Calculated properties

## amorphous In-Ga-Zn oxide (In:Ga:Zn = 3:2:1), Zn atom (bonded to 4 O; 2.04 Å from the defect) at an O vacancy with one H 3.5 Å away (charge -1; as H on metal; the missing O was bonded to 1 Ga and 3 Zn; the metals nearest to the vacant site are Zn at 1.5 Å, Ga at 1.7 Å, Zn at 2.0 Å, In at 3.3 Å and Ga at 3.5 Å)
LAK on r2SCAN geometries results
remark: such values missed their lab check; a learned potential made the glass; metals trap two of the electrons, and in HSE06 such forms are almost never as stable as charge +1
⁶⁷Zn quadrupolar coupling constant C_Q: -16.8 MHz

## wurtzite GaN [P6_3mc], F-Fe pair (F_N–Fe_Ga), charge +2, spin 5/2, about Cs symmetry, nucleus: F with 1 Fe at 2.10 Å and 3 Ga at 2.21 to 2.31 Å, part of the defect, 2.1 Å from the atom with the most spin
r2SCAN on HSE06 geometries results
remark: in a test radical the isotropic part was over 25% off the all-electron value
¹⁹F isotropic hfc constant: 73.3 MHz
anisotropic hf coupling A_aniso of ¹⁹F (A∥ = A_iso + 2A_aniso): 16.6 MHz

## amorphous hydrogenated silicon-rich nitride (SiN:H) with 13 atomic percent hydrogen (simulation cell Si52N56H16), one Ar atom, lowest-energy interstitial site of one cell, centre 2.11 Å from the nearest pristine host atom, shortest contact with the host Ar···H 2.38 Å, static configuration
r2SCAN+rVV10 results
remark: the glass is a bond-switching model
Bader charge on Ar: -0.03 e
maximum displacement d_max of any glass atom: 0.69 Å
deformation energy of the glass: 0.18 eV

## reaction Al(CH3CH(CH2)CH3)3* → Al(CH3CH(CH2)CH3)2* + CH3CH(CH2)CH3* on Al-terminated RuAl(100) precovered with 2.5 (Cp) per nm², supercell area of 1.61 nm²
RPBE//rev-vdW-DF2 results
transition-state energy referenced to the vapour-phase reactant: 2.44 eV

## initially bare Ir(100), after adsorbing 13.6 I per nm², 1.18 nm² cell
r2SCAN+rVV10 results
remark: a rebuilt layer, which a real surface needn't reach; from a provisional projection
bond-averaged I-Ir ICOHP for added I atoms with Ir coordination number 1: -2.54 eV
mean I-Ir bond order (ICOBI) for added I bonded to 1 Ir: 0.51

## interstitially incorporated Rh in amorphous MgSiO3, 0 charge state, average over supercells
DFT (r2SCAN) results
remark: a learned potential made the glass
Bader charge of Rh at the transition state of migration: -0.09 e
total spin magnetic moment at the top of the migration barrier: 1 Bohr magnetons
nearest-neighbour distance of Rh at the migration saddle point: 2.06 Å
glass strain energy at the top of the migration barrier: 1.82 eV

## amorphous 2:1:3 indium-gallium-zinc oxide, random O atom, undefected
r2SCAN with half a core hole results
remark: such values missed their lab check; a learned potential made the glass
O K-edge NEXAFS centroid position (528 to 548 eV, broadened by 1 eV, energy axis calibrated on the experimental ZnO peak, mean of the 5 absorbing sites with a first coordination shell of 2 In, 1 Ga and 1 Zn): 538.92 eV
mean O K-edge absorption centroid energy of the 8 O atoms bonded to 2 In and 2 Zn (window 528–548 eV, broadening 1 eV, energy scale calibrated to the measured peak of ZnO): 538.50 eV
mean O K-edge absorption centroid energy of the 6 O atoms bonded to 3 In and 1 Zn (window 528–548 eV, broadening 1 eV, energy scale calibrated to the measured peak of ZnO): 538.41 eV
O K-edge NEXAFS centroid position (528 to 548 eV, broadened by 1 eV, energy axis calibrated on the experimental ZnO peak, mean of the 4 absorbing sites with a first coordination shell of 1 In, 1 Ga and 1 Zn): 538.63 eV
O K-edge NEXAFS centroid position (528 to 548 eV, broadened by 1 eV, energy axis calibrated on the experimental ZnO peak, mean of the 11 absorbing sites with a first coordination shell of 1 In, 1 Ga and 2 Zn): 538.77 eV
mean O K-edge absorption centroid energy of the 4 O atoms bonded to 1 In and 3 Zn (window 528–548 eV, broadening 1 eV, energy scale calibrated to the measured peak of ZnO): 538.84 eV

## amorphous SiO2 with 4.1 OH per nm², band of the O-H stretch of weakly hydrogen-bonded OH bonded to Hf and Si (one mode per cell) at the reacting site after the step (O)2HfCl2* + H2O → (O)2HfCl(OH)* + HCl (earlier: HfCl4 binds at O-H and loses Cl as HCl, then the grafted group loses Cl as HCl to another O-H), 1.5 nm² cell
HSE06-D3(BJ) results
remark: such values missed their lab check in r2SCAN+rVV10; one small patch, and a learned potential made the glass; the product may have lower forms
ν̃_harm: 3719 cm^-1